Q: What does r²SCAN+rVV10 give for the reaction Si-O + HCl → Si-Cl + H-O of one molecule with one Si-O bond in amorphous La2Si2O7 (at one 1.69 Å bond picked as typical, with the attacked Si bonded to 4 O, and the leaving O to 2 Si and 1 La at angles of 90° and 135° to the bond, with the molecule beside it, before it reacts) (remark: a learned potential made the glass; other bonds change too)?
A: The distance from the attacked Si to the leaving O is 1.67 Å, the distance from the attacked Si to the molecule's Cl is 3.09 Å, the distance from the molecule's Cl to the transferred H is 1.34 Å and the distance from the leaving O to the transferred H is 1.56 Å.

Q: What does r²SCAN+rVV10 give for the reaction Si-O + H2S → Si-SH + H-O of one molecule with one Si-O bond in organosilicate glass (SiCOH) with CH2 as a quarter of its bridges (modelled as Si32C16O48H32) (at one 1.63 Å bond picked as typical, with the attacked Si bonded to 4 O, and the leaving O to 2 Si at an angle of 144° to the bond, with the molecule beside it, before it reacts) (remark: the glass is a bond-switching model)?
A: The distance from the attacked Si to the leaving O is 1.63 Å, the distance from the attacked Si to the molecule's S is 5.07 Å, the distance from the molecule's S to the transferred H is 1.34 Å and the distance from the leaving O to the transferred H is 3.30 Å.

Q: What does r²SCAN+rVV10 give for the reaction Si-O + H2 → Si-H + H-O of one molecule with one Si-O bond in Si30B8O72 glass (a borosilicate with cation ratio B:Si = 4:15) (at one 1.63 Å bond picked as typical, with the attacked Si bonded to 4 O, and the leaving O to 2 Si at an angle of 126° to the bond, with the molecule beside it, before it reacts) (remark: the glass is a bond-switching model)?
A: The distance from the attacked Si to the leaving O is 1.63 Å, the distance from the attacked Si to the molecule's attacking H is 3.90 Å, the distance from the molecule's attacking H to the transferred H is 0.74 Å and the distance from the leaving O to the transferred H is 3.99 Å.

Task: estimate the r²SCAN+rVV10 result for the reaction Si-O + H2O → Si-OH + H-O of one molecule with one Si-O bond in TiSi2O6 (amorphous) (at one 1.61 Å bond picked as typical, with the attacked Si bonded to 4 O, and the leaving O to 2 Si at an angle of 134° to the bond, in the product) (remark: a learned potential made the glass; other bonds change too; the attacked bond doesn't fully break).
Answer: distance from the attacked Si to the leaving O 1.91 Å, distance from the attacked Si to the molecule's O 1.74 Å, distance from the molecule's O to the transferred H 2.62 Å and distance from the leaving O to the transferred H 0.98 Å

Q: What does r²SCAN+rVV10 give for the reaction Si-O + H2S → Si-SH + H-O of one molecule with one Si-O bond in amorphous organosilicate dielectric (SiCOH) containing one -CH3 group per silicon atom (simulated as Si22C22O33H66) (at one 1.61 Å bond picked as typical, with the attacked Si bonded to 3 O and 1 C, and the leaving O to 2 Si at an angle of 149° to the bond, with the molecule beside it, before it reacts) (remark: the glass is a bond-switching model)?
A: The distance from the attacked Si to the leaving O is 1.61 Å, the distance from the attacked Si to the molecule's S is 4.69 Å, the distance from the molecule's S to the transferred H is 1.34 Å and the distance from the leaving O to the transferred H is 4.62 Å.

Task: estimate the r²SCAN+rVV10 result for the reaction Si-O + H2S → Si-SH + H-O of one molecule with one Si-O bond in a-SiOCN containing 11 at.% H (Si40O40N18C10H14 cell) (at one 1.66 Å bond picked as typical, with the attacked Si bonded to 2 O, 1 N and 1 C, and the leaving O to 2 Si at an angle of 120° to the bond, with the molecule beside it, before it reacts) (remark: the glass is a bond-switching model).
Answer: distance from the attacked Si to the leaving O 1.66 Å, distance from the attacked Si to the molecule's S 4.24 Å, distance from the molecule's S to the transferred H 1.34 Å and distance from the leaving O to the transferred H 3.45 Å